Computed values

We ran r2SCAN+rVV10 on HfNbRu2N4 in P3m1 and found that its average DOS within approximately ±0.2 eV of the Fermi level is 0.381 states/eV per atom.
When ordered Sr0.5Ca0.5Cd in Fm-3m (on the lattice of SrCaAg2) is calculated with LDA, the average DOS within approximately ±0.2 eV of the Fermi level is 0.627 states/eV per atom and the ⟨vF⟩ is 5.452 10⁵ m/s.